rev-vdW-DF2 gives Si2H6 adsorbed on Si-terminated C54-TiSi2(111) precovered with 3.9 (Cp) per nm² (in-plane cell area 1.82 nm²) (remark: the layer has a lower arrangement that the search missed; a rough estimate, and no saddle) an adlayer penetration energy, referenced to the gas-phase molecule of 0.69 eV.